Simulation summary

[r²SCAN+D4] (SBr2)(POBr3) (No. 1): energy of formation = -0.5 eV/atom
[DFT (r2SCAN)] Cs2HgNiBr6 (No. 187): largest atomic moment = 1.56 μB, magnetisation = 0.00 T, lead of parallel spins over the best other order = -3 meV per magnetic atom
[DFT (r2SCAN)] CsAuAs (No. 64): density = 6.69 g/cm³, energy above competing phases = -42 meV/atom, cohesive energy = 2.93 eV/atom
[r²SCAN+U] Mg3Fe9Ti4O24 (No. 1): energy of formation = -2.4 eV/atom
[r²SCAN+D4] AgScTi2Se6 (P-31m): volume = 22 Å³/atom
[r²SCAN+U] Li3Cr2O5 (P-1): density = 3.99 g/cm³, energy above competing phases = 17 meV/atom
[DFT (r2SCAN)] GdPdGe2 (No. 63): energy of formation = -0.8 eV/atom
[r²SCAN0] ScInF6 (No. 225): net moment = 0.0 μB/atom
[r²SCAN+U] Li2FeO3 (No. 5): energy of formation = -1.9 eV/atom
[DFT (r2SCAN)] FeNi5 (No. 155): density = 9.03 g/cm³, energy above competing phases = 55 meV/atom, cohesive energy = 4.69 eV/atom, states at Fermi level = 0.90 per eV per atom
[DFT (r2SCAN)] Hf4Os5Sn (No. 166), nonmagnetic calculation: bulk modulus = 234 GPa
[DFT (r2SCAN)] InAlSi2O6 (Cc): volume = 18 Å³/atom